Simulation summary

Sc4S3O5 (space group No. 8); HSE06 (remark: doubtful: it includes the strain energy of another functional's geometry); mixing energy relative to ScO2 and ScS2 in the C2/m structure 9.467 meV atom⁻¹
ScSO (space group No. 8); PBEsol (remark: doubtful: the cell and its end members may not have kept one structure); mixing energy relative to ScO2 and ScS2 in the C2/m structure 88.50 meV atom⁻¹